Calculated properties

clean ruthenium (0001) surface, (1,3-cyclohexadiene)(p-cymene)ruthenium adsorbed on a full inhibitor layer of aniline (bound by aniline → C6H6N* + ½ H2; 1.9 per nm²), 1.57 nm² cell; r2SCAN+rVV10; shortest adsorbate–surface H–Ru distance (H of the adsorbate, Ru of the surface): 2.60 Å; precursor Ru height above the top non-hydrogen atom of the undisturbed layer: 2.9 Å; Bader net charge of the adsorbate: -0.04 e